Formula	Symmetry	Case	Theory	Electronic density of states near the Fermi level (within about 0.4 eV) [states/eV per atom]
Sn$_{2}$Si$_{4}$C$_{3}$Ge$_{3}$	P1, no. 1	-	HSEsol	0.156
AuCu4Sn	F-43m	neutral Au-on-Sn antisite, 24-atom cell	vdW-DF2	0.370
MoCoP	Pnma	neutral Co vacancy, 24-atom cell	PBEsol	0.756
Zr$_{6}$RhSn	Pm-3, no. 200	neutral Zr antisite on the Sn site ($\mathrm{Zr_{Sn}}$), 32-atom simulation cell	HISS	0.912